First-principles data

According to TASK, a Si dangling bond (backed by three Si, a centre of the Pb family) near the interface of SiO2 on Si(001) under 1.5% biaxial tension (0.9 Å into the Si from interface 1) (remark: one site in one model; one charge is only metastable; the same calculation in HSE06 failed its lab check) has an Et − Ev (+1/0), Si of -0.44 eV.